Simulation summary

Calculations on CaNiGa2 (Cmcm) with r²SCAN yield a spectral width of the hyperbolic region of 0.00 eV, a chroma of 6, a perceptual lightness L* of 74, an a* of 6, a CIE b* of 2 and a minimum principal-axis plasma energy ħω_p,min of 3.86 eV. Calculations on Mg3Pt3Ge2Sb (Imm2) with r²SCAN yield a flat-surface solar absorptance of 28 %, a −ε_1/ε_2 at 633 nm of 2.38, a reflectance at 633 nm of 81 % and a luminous transmittance in daylight (10 nm film) of 64 %. Calculations on MoBa3O6 (Fm-3m, no. 225) with BEEF-vdW yield a magnetic moment of 0.00 μ_B/atom. With LDA, we obtain for TeCl4 (I41/amd) a TD-DFT optical penetration depth δ_p at λ = 30.4 nm of 61.6 nm, a TD-DFT optical penetration depth δ_p at λ = 58.4 nm of 11.1 nm, a R(30.4 nm) from TDDFT of 0.25 %, a R(58.4 nm) from TDDFT of 10.2 % and an attenuation length at λ = 30.4 nm normalized to its value at λ = 58.4 nm of 5.6. Calculations on Ru3YB2 (P6/mmm, no. 191) with r²SCAN, for the best-conducting or the mean polarisation yield an E_pl of the lowest plasmon mode (best-conducting or average polarization) of 12.26 eV. With r²SCAN, we obtain for LiRb2Cl3 (P4/nmm, no. 129) an electronic dielectric constant of 2.49. With r²SCAN+rVV10, we obtain for ZnLuKTe3 (Cmcm, no. 63) a mass density of 5.81 g/cc and a cohesive energy of 3.67 eV atom⁻¹. Calculations on Ni2In3 (P-3m1) with anisotropic Eliashberg theory in r²SCAN yield a r2SCAN superconducting critical temperature from the anisotropic Eliashberg equations of 0.0 K. Calculations on AgRhY2 (P4/mmm, no. 123) with r²SCAN yield a magnetic moment of 0.00 μ_B/atom. Calculations on CaLi2O2 (P-3m1, no. 164) with a calculation of effective masses (r²SCAN on HSE06's structure, without spin-orbit coupling) yield a mean hole effective mass m_h* of 1.87 m_e, an electron DOS mass of 2.24 m_e, an electron effective mass in the lightest direction of 0.66 m_e, a maximum directional electron effective mass of 2.35 m_e, an interband spacing to the next-higher band at the electron band edge of 2.95 eV and a valence-band DOS effective mass of 3.65 m_e. Calculations on Ac7Na3Cs4O14 (R3m, no. 160) with r²SCAN yield an E_form of -2.73 eV atom⁻¹. Calculations on sulvanite Cu3VS4 (P-43m) with r²SCAN+rVV10 with independent particles and HSE06's gap, where absorption reaches 1 per μm (remark: by direct transitions alone, 0.52 eV above the indirect gap) yield an absorption onset (α = 1 μm⁻¹) of 2.55 eV. Calculations on Al3La2Ge4 (Cmce, no. 64) with r²SCAN yield a theoretical VBM–CBM gap of 0.00 eV. Calculations on Th2SiO6 (C2, no. 5) with r²SCAN, of the electrons alone yield an optical anisotropy Δn of 0.029 and an index of refraction (n) of 2.001. Calculations on AuPO4 (C2/c, no. 15) with r²SCAN+rVV10 yield a volume of 13.5 Å3/atom. With r²SCAN, we obtain for layered perovskite Ti2Nd2O7 a mass density of 6.04 g/cc and a formation energy ΔE_cp relative to the most competing phases of -31 meV/atom. Experiment gives Ti2Nd2O7 (P21/m) a density of 5850 kg/m³. Calculations on SnCrCsSe4 (Pm, no. 6) with r²SCAN+rVV10, averaged at 300 K yield a mean hole effective mass m_h* of 1.04 m_e. Calculations on ReHf (Pm-3m, no. 221) with PBEsol yield a magnetic moment of 0.00 μ_B/atom. With r²SCAN, we obtain for Au2ScLi (Fm-3m, no. 225) an E_form of -0.71 eV atom⁻¹. Calculations on LiAl7 (P4/mmm) with r²SCAN yield a resistivity ρ at 300 K of 4.6 micro-ohm cm. With r²SCAN+rVV10, we obtain for Cu4CsS3 (P4/mmm, no. 123) a minimum principal-axis plasma energy ħω_p,min of 0.68 eV, a flat-surface solar absorptance of 77 %, a −ε_1/ε_2 at 633 nm of 0.00 and a reflectance at 633 nm of 16 %. With HSE06, we obtain for CuZn2GaTe4 (I-4) an E_form of -0.52 eV atom⁻¹. With r²SCAN, we obtain for AgBa2PS (P6_3/mmc, no. 194) (gap: HSE06, wavelength: 589, thickness: 500) a theoretical Kane parameter E_p for the transition across the lowest direct bandgap of 6.89 eV. Calculations on PdTcSc2 (P4/mmm, no. 123) with r²SCAN yield a volume of 17.3 Å3/atom. Calculations on LaLiSbAs (P4/nmm, no. 129) with PBEsol yield a phonon contribution to the resistivity at T = 300 K along the best-conducting axis of 12.15 micro-ohm cm, a resistivity anisotropy ρ_max/ρ_min of 39.48, a phonon-limited electrical resistivity at 77 K from the Ziman formula of 3.01 micro-ohm cm, a temperature coefficient of the phonon-limited resistivity at 300 K of 0.355 % per K, a Drude relaxation time at 300 K of 20.3 fs and an unscreened plasma energy ħω_p calculated with the PBEsol functional of 3.66 eV. With r²SCAN, we obtain for SnNaP (P6_3mc, no. 186) a theoretical lowest direct bandgap of 1.30 eV. Calculations on Hg2Li (P6/mmm, no. 191) with PBEsol with the coupling to phonons yield a Sommerfeld coefficient of 5.75 mJ/(mol K²). Calculations on Ta4HgMg7O18 (P3, no. 143) with r²SCAN+rVV10 yield a volume of 10.9 Å3/atom. With r²SCAN, we obtain for IrCrSe4 (P2/m, no. 10) a largest site-resolved magnetic moment of 2.61 μ_B, a magnetisation μ_0M of 0.17 T, a magnitude of the spin polarization at the Fermi level of 26 % and an energy by which FM order is favored over the best competing order of 24 meV per magnetic atom. With isotropic Eliashberg theory in r²SCAN, we obtain for CuPtMg2 (Fm-3m, no. 225) a superconducting critical temperature T_c (isotropic Migdal–Eliashberg, r2SCAN) of 0.0 K. Calculations on PdLi2H2 (I4/mmm, no. 139) with r²SCAN with the coupling to phonons yield a r2SCAN Sommerfeld coefficient of 0.89 mJ/(mol K²). With at 0 K, the Pockels tensor, we obtain for NaGeTaO5 (C2/c, no. 15) a max. clamped EO coefficient r_ij of 0.00 pm/V, a maximum clamped n³r/ε (ε along the applied field) of 0.00 pm/V and a maximum clamped electro-optic figure of merit n³r of 0.0 pm/V.